DFT results

Q: What does EV93 give for MgAl2GeO6 (R3, rhombohedral)?
A: The mean electron effective mass is 0.42 electron masses.

Q: What does r²SCAN give for Cd4Al2AsPN8 (Pm, monoclinic)?
A: The highest zone-centre vibration of the computed cell is 937.8 cm⁻¹ and the energy of mixing from Cd2AlPN4 and Cd2AlAsN4 in the Pmn21 structure is 4.542 meV/atom.

Q: What does HSE give for Y2Co2Cu (Immm, orthorhombic) (remark: doubtful: the cell isn't fully relaxed)?
A: The net magnetic moment is 0.5 μB per atom.

Task: estimate the r²SCAN result for Li2YO6I (R-3, rhombohedral) (at 8 GPa) (remark: without LO-TO splitting).
Answer: highest zone-center phonon frequency 800 cm⁻¹

Q: What does PET-OMAD-S (machine-learned potential) give for ZrSiP2 (Pm, monoclinic)?
A: The bulk modulus is 116 GPa.

Task: estimate the HSE result for In3AlN2As2 (R3m, rhombohedral).
Answer: density of states within about 0.2 eV of the Fermi level 0.078 states/eV per atom

Task: estimate the GGA-PBEsol result for Pd3AgCu2 (P-3m1, trigonal).
Answer: density of states within about 0.2 eV of the Fermi level 0.485 states/eV per atom, shear modulus (Hill average) 61.16 GPa, Young's modulus (Hill average) 164.4 GPa, elastic constant C11 277.8 GPa, elastic constant C12 129.2 GPa and elastic constant C13 120.0 GPa

Task: estimate the rVV10 result for ZrPt2S2Se4 (C2/m, monoclinic) (lattice fixed to that of ZrSn2S2Se4) (remark: without LO-TO splitting).
Answer: highest zone-center phonon frequency 300 cm⁻¹

Task: estimate the r²SCAN result for SrZn2 (I41/amd, tetragonal).
Answer: resistivity from phonons at 300 K (in the basal plane) 29.98 μΩ cm, resistivity from phonons at 300 K (along c) 36.03 μΩ cm, electron-phonon coupling constant λ 0.591 and electrons' mean free path at 300 K 4.652 nm

Task: estimate the r²SCAN result for K3BO3 (P63/m, hexagonal).
Answer: density 1.781 g/cm³, mean distance to the nearest neighbour 1.910 Å, lattice constant a 9.800 Å, lattice constant c 3.948 Å and mean distance from the K site to its 3 nearest neighbours 2.694 Å

Q: What does SOGGA give for AgAuCd2Ga2Te6 (P1, triclinic)?
A: The highest zone-centre vibration of the computed cell is 217.8 cm⁻¹.

Q: What does vdW-DF-cx give for ZrRuAg2 (P4/mmm, tetragonal)?
A: The volume is 17 Å³ per atom.

Q: What does optB88-vdW give for Hf2TaAu (P4/mmm) (remark: doubtful: it includes the strain energy of another functional's geometry)?
A: The formation energy is -0.3 eV per atom.

Q: What does vdW-DF3-opt1 give for V4C3 (C2/m, monoclinic)?
A: The density of states within about 0.2 eV of the Fermi level is 0.569 states/eV per atom and the energy relative to the Cmmm structure is 35.50 meV/atom.

Task: estimate the PBEsol+SOC result for WTiSi3C5 (P3m1, trigonal) (-2.4% uniaxial deformation along [11-20], cell otherwise fixed).
Answer: calculated band gap 0.0 eV

Task: estimate the vdW-DF-cx result for BaAu3 (R-3m).
Answer: formation energy -0.5 eV per atom